Computed values

Crystal & Space group & Functional & Result \\
\hline
monoclinic OsPb$_2$NaO$_6$ & P2$_1$/c & r²SCAN & O 2p PDOS per atom integrated over occupied states 4.9; occupied O 2p band centre relative to E$_F$ -3.77 eV \\
monoclinic ZnCuAg$_2$Ba$_2$F$_{14}$ & C2/c & r²SCAN+U & Ag 4d PDOS per atom integrated over occupied states 8.9; occupied Ag 4d band center relative to the valence band maximum -3.60 eV; Ba 5p PDOS per atom integrated over occupied states 6.0; occupied Ba 5p band center relative to the valence band maximum -9.33 eV; Cu 3d PDOS per atom integrated over occupied states 9.1; occupied Cu 3d band center relative to the valence band maximum -2.53 eV \\
tetragonal Pd$_9$TiLa$_2$ & P4/mmm & r²SCAN & Pd 4d PDOS per atom integrated over occupied states 9.3; occupied Pd 4d band centre relative to E$_F$ -2.95 eV \\
tetragonal SnGaMn & I4/mmm & r²SCAN & Mn 3d PDOS per atom integrated over occupied states 5.7; occupied Mn 3d band centre relative to E$_F$ -2.85 eV; Ga 4s PDOS per atom integrated over occupied states 1.3; occupied Ga 4s band centre relative to E$_F$ -6.50 eV; Ga 4p PDOS per atom integrated over occupied states 2.3; occupied Ga 4p band centre relative to E$_F$ -3.71 eV \\
tetragonal Cu$_4$ScY$_3$ & P4/mmm & r²SCAN & Y 4d PDOS per atom integrated over occupied states 2.3; occupied Y 4d band centre relative to E$_F$ -1.98 eV; Sc 3d PDOS per atom integrated over occupied states 1.9; occupied Sc 3d band centre relative to E$_F$ -1.83 eV; Cu 3d PDOS per atom integrated over occupied states 9.7; occupied Cu 3d band centre relative to E$_F$ -3.19 eV \\
orthorhombic Mo$_2$TiGe$_6$ & C222 & r²SCAN & Ti 3d PDOS per atom integrated over occupied states 3.1; occupied Ti 3d band centre relative to E$_F$ -2.12 eV; Mo 4d PDOS per atom integrated over occupied states 5.5; occupied Mo 4d band centre relative to E$_F$ -2.81 eV; Ge 4s PDOS per atom integrated over occupied states 1.3; occupied Ge 4s band centre relative to E$_F$ -9.13 eV \\
Ba3LaScS6 & R-3c & r²SCAN+rVV10 & Ba 5p PDOS per atom integrated over occupied states 6.0; occupied Ba 5p band center relative to the valence band maximum -11.76 eV; La 5d PDOS per atom integrated over occupied states 1.9; La 4f PDOS per atom integrated over occupied states 0.2; occupied La 4f band center relative to the valence band maximum -0.98 eV; Sc 3d PDOS per atom integrated over occupied states 1.6 \\
monoclinic MoKP$_2$O$_7$ & P2$_1$/c & r²SCAN+U & K 3p PDOS per atom integrated over occupied states 6.0; occupied K 3p band center relative to the valence band maximum -12.48 eV; Mo 4d PDOS per atom integrated over occupied states 4.0; occupied Mo 4d band center relative to the valence band maximum -2.59 eV; P 3p PDOS per atom integrated over occupied states 1.1; occupied P 3p band center relative to the valence band maximum -6.56 eV \\
trigonal VBaRbF$_6$ & P3m1 & r²SCAN+U & F 2p PDOS per atom integrated over occupied states 5.7; occupied F 2p band center relative to the valence band maximum -4.49 eV \\
Sr2Pd4Sb3P & P-4m2 & r²SCAN & Pd 4d PDOS per atom integrated over occupied states 9.4; occupied Pd 4d band centre relative to E$_F$ -3.33 eV; Sb 5s PDOS per atom integrated over occupied states 1.7; occupied Sb 5s band centre relative to E$_F$ -9.70 eV; Sb 5p PDOS per atom integrated over occupied states 3.7; occupied Sb 5p band centre relative to E$_F$ -3.22 eV \\
trigonal CdCm$_6$Si$_2$S$_{14}$ & P3 & r²SCAN & S 3p PDOS per atom integrated over occupied states 4.7; occupied S 3p band center relative to the valence band maximum -2.22 eV \\
monoclinic Ga$_6$Pt$_3$Sr & P2$_1$/m & r²SCAN & Pt 5d PDOS per atom integrated over occupied states 9.0; occupied Pt 5d band centre relative to E$_F$ -3.85 eV; Ga 4s PDOS per atom integrated over occupied states 1.2; occupied Ga 4s band centre relative to E$_F$ -6.46 eV; Ga 4p PDOS per atom integrated over occupied states 2.1; occupied Ga 4p band centre relative to E$_F$ -3.60 eV \\
monoclinic AlIn$_3$Y$_6$ & P2$_1$/m & r²SCAN & Y 4d PDOS per atom integrated over occupied states 2.1; occupied Y 4d band centre relative to E$_F$ -1.57 eV; In 5s PDOS per atom integrated over occupied states 1.2; occupied In 5s band centre relative to E$_F$ -5.79 eV; In 5p PDOS per atom integrated over occupied states 2.3; occupied In 5p band centre relative to E$_F$ -1.92 eV \\
tetragonal In$_5$CuLa & P4/mmm & r²SCAN & La 5d PDOS per atom integrated over occupied states 2.5; occupied La 5d band centre relative to E$_F$ -2.47 eV; La 4f PDOS per atom integrated over occupied states 0.2; occupied La 4f band centre relative to E$_F$ -1.13 eV; Cu 3d PDOS per atom integrated over occupied states 9.7; occupied Cu 3d band centre relative to E$_F$ -3.46 eV \\
tetragonal Li$_2$KAsSe$_4$ & I$\bar{4}$2m & r²SCAN+rVV10 & K 3p PDOS per atom integrated over occupied states 6.0; occupied K 3p band center relative to the valence band maximum -12.78 eV; As 4s PDOS per atom integrated over occupied states 1.5; occupied As 4s band center relative to the valence band maximum -12.23 eV; As 4p PDOS per atom integrated over occupied states 2.9; Se 4p PDOS per atom integrated over occupied states 4.8 \\
tetragonal In$_2$Ag$_6$Sr & P4/mmm & r²SCAN & Ag 4d PDOS per atom integrated over occupied states 9.9; occupied Ag 4d band centre relative to E$_F$ -4.80 eV; In 5s PDOS per atom integrated over occupied states 1.4; occupied In 5s band centre relative to E$_F$ -5.88 eV; In 5p PDOS per atom integrated over occupied states 2.8; occupied In 5p band centre relative to E$_F$ -2.27 eV \\